formula & space group & case & method & result \\
\hline
orthorhombic platinum silicide (001) surface & Pnma & slab thickness = 12.0 Å & PW91 & surface energy per unit area 1.53 J m-2 \\
GaLiCs$_{2}$Cl$_{6}$ & R$\bar{3}$m & - & PBEsol & electron effective mass m* 0.77 mₑ \\
Pb2SnO4 & P42/mbc & Bi substituting for Sn, 1 in 4 & PBE & unit cell dimension a 8.990 Å; unit cell dimension c 6.586 Å; mean dopant–neighbour distance over the 6 closest atoms 2.268 Å; relative variation of the volume per atom 3.125 % \\
WSeTe & P$\bar{6}$m2 & Bi on the Se site, 1 out of 8 & PET-OMAD-S+D3(BJ) (machine-learned potential) & substitution energy 1.76 eV \\